DFT results

Calculations on a neutral H monovacancy (site 3 of 3) in LiH3NI (P2_1) (cell size N_atoms = 24) with r²SCAN+D3(BJ) yield a net spin magnetic moment per cell of 1 μ_B.
Calculations on a substitutional Zn impurity at the Al site in AlBP2 (Pmn2_1) (1-in-8 replacement) with HSE (remark: doubtful) yield a net spin magnetic moment per cell of 0.250 μ_B and a maximum site-projected spin moment of 0.020 μ_B.
With rVV10, we obtain for a substitutional W impurity at the Ge site in GeAs2Te4 (R-3m) (1-in-4 replacement) (remark: doubtful: the moment doesn't fit the electron count, so bands are partly filled on this k-mesh) a net spin magnetic moment per cell of 2.521 μ_B and a maximum site-projected spin moment of 1.716 μ_B.
With r²SCAN+rVV10, we obtain for a neutral O monovacancy (site 1 of 3) in potassium chromium oxide (KCr3O8) (P-1) (cell size N_atoms = 36) a net spin magnetic moment per cell of 11 μ_B and a maximum site-projected spin moment of 2.371 μ_B.
With r²SCAN, we obtain for Bi substituting for Pt in half-Heusler TiPtGe (F-43m) (25% Bi) a net spin magnetic moment per cell of 3.094 μ_B and a maximum site-projected spin moment of 0.640 μ_B.
Calculations on Zn2Si33C35 (R3) (far configuration) with optPBE-vdW (remark: doubtful: the moment doesn't fit the electron count, so bands are partly filled on this k-mesh) yield a net spin magnetic moment per cell of 2.801 μ_B and a maximum site-projected spin moment of 0.151 μ_B.
Calculations on a neutral Y vacancy (site 2 of 2) in Y2ScInN4 (C2/m) (32-atom cell) with r²SCAN yield a net spin magnetic moment per cell of 3 μ_B and a maximum site-projected spin moment of 0.493 μ_B.
With r²SCAN, we obtain for a neutral Cl vacancy in Rb2ScInCl6 (R-3) (30-atom cell) a net spin magnetic moment per cell of 1 μ_B and a maximum site-projected spin moment of 0.249 μ_B.
With r²SCAN, we obtain for a neutral K monovacancy in KBi2SbO6 (R3) (cell size N_atoms = 40) a net spin magnetic moment per cell of 1 μ_B and a maximum site-projected spin moment of 0.136 μ_B.
With HLE17, we obtain for a substitutional Ti impurity at the Sn site in rock salt tin(II) telluride (1-in-16 replacement) a net spin magnetic moment per cell of 2 μ_B and a maximum site-projected spin moment of 1.866 μ_B.
Calculations on a substitutional In impurity at the Cr site in L12 CrPt3 (1-in-8 replacement) with rVV10 (remark: doubtful) yield a net spin magnetic moment per cell of 18.35 μ_B.
With GGA-PBEsol, we obtain for a neutral K monovacancy in potassium sodium indium phosphide (K2NaInP2) (C2/c) (cell size N_atoms = 24) (remark: doubtful: the moment doesn't fit the electron count, so bands are partly filled on this k-mesh) a net spin magnetic moment per cell of 0.667 μ_B and a maximum site-projected spin moment of 0.103 μ_B.
Calculations on a neutral In monovacancy (site 2 of 4) in ordered In0.5Al0.5P0.5Sb0.5 (P1) (cell size N_atoms = 32) with r²SCAN (remark: doubtful: the moment doesn't fit the electron count, so bands are partly filled on this k-mesh) yield a net spin magnetic moment per cell of 1.899 μ_B and a maximum site-projected spin moment of 0.313 μ_B.
Calculations on neutral interstitial O in strontium ruthenium cobalt oxide (SrRuCoO6) (P312) (cell size N_atoms = 27) with GGA-PBEsol yield a net spin magnetic moment per cell of 2.999 μ_B and a maximum site-projected spin moment of 0.590 μ_B.
With mBJ, we obtain for Pb substituting for Na in NaBS2 (R-3c) (16.7% Pb) a net spin magnetic moment per cell of 1 μ_B and a maximum site-projected spin moment of 0.178 μ_B.
With r²SCAN, we obtain for Rh substituting for Fe in epsilon-FeSi (P213) (1 in 32) a net spin magnetic moment per cell of 33.03 μ_B and a maximum site-projected spin moment of 1.812 μ_B.
Calculations on a substitutional Se impurity at the O site (site 3 of 6) in zinc indium vanadium oxide (ZnIn2VO6) (P1) (1-in-18 replacement) with r²SCAN+D3(BJ)-ATM yield a net spin magnetic moment per cell of 3 μ_B and a maximum site-projected spin moment of 0.809 μ_B.
With HLE17, we obtain for a substitutional Te impurity at the I site in RbSr2O6I (R-3) (1-in-4 replacement) a net spin magnetic moment per cell of 1.012 μ_B and a maximum site-projected spin moment of 0.148 μ_B.
Calculations on a substitutional Au impurity at the Pd site in cesium palladium hydride (Cs2PdH2) (Pnnm) (1-in-6 replacement) with LDA (remark: doubtful: the moment doesn't fit the electron count, so bands are partly filled on this k-mesh) yield a net spin magnetic moment per cell of 0.688 μ_B and a maximum site-projected spin moment of 0.127 μ_B.
With MS1, we obtain for a substitutional Cl impurity at the O site in strontium ruthenium oxide (SrRu2O6) (P-31m) (1-in-18 replacement) a net spin magnetic moment per cell of 5.001 μ_B and a maximum site-projected spin moment of 1.769 μ_B.
With r²SCAN, we obtain for a substitutional Pd impurity at the Ag site in chalcopyrite AGSe (1-in-10 replacement) a net spin magnetic moment per cell of 1 μ_B and a maximum site-projected spin moment of 0.539 μ_B.
With PBEsol+U, we obtain for a substitutional Zn impurity at the Al site (6-fold site) in magnesium gallium aluminum oxide (MgGaAlO4) (Cm) (1-in-8 replacement) a net spin magnetic moment per cell of 1.001 μ_B and a maximum site-projected spin moment of 0.213 μ_B.
With N12, we obtain for neutral interstitial Ru in K2RuF2Cl4 (C2/m) (cell size N_atoms = 36) (remark: doubtful: the moment doesn't fit the electron count, so bands are partly filled on this k-mesh) a net spin magnetic moment per cell of 7.333 μ_B and a maximum site-projected spin moment of 1.373 μ_B.
With GGA-PBEsol, we obtain for a substitutional Hg impurity at the In site (site 3 of 6) in a sheet of ordered In0.75Ga0.25Te0.125Se0.875 (1-in-12 replacement) a net spin magnetic moment per cell of 0.999 μ_B and a maximum site-projected spin moment of 0.080 μ_B.